Calculated properties

Formula & Space group & Case & Functional & Remark & top zone-centre optical mode [1/cm] \\
\hline
Y2NiZn & Amm2 & - & SevenNet-l3i5 (machine-learned potential) & without LO-TO splitting & 168 \\
Heusler SnRu$_2$Zr & - & -0.5% biaxial strain parallel to (001) & HISS & without LO-TO splitting & 239 \\